Computed values

1. monoclinic ordered Ga1.5Al0.5Se3 (space group Cm): SevenNet-0 (machine-learned potential) (remark: doubtful: it relaxed to a cell whose proportions differ from the given one's by over 8%) lowest q = 0 optical phonon frequency ν_opt (minus sign if imaginary) 38.21 cm⁻¹
2. InGaS2 (space group R3m): PET-MAD-S 1.6+D3(BJ) (machine-learned potential) lowest q = 0 optical phonon frequency ν_opt (minus sign if imaginary) 56.95 cm⁻¹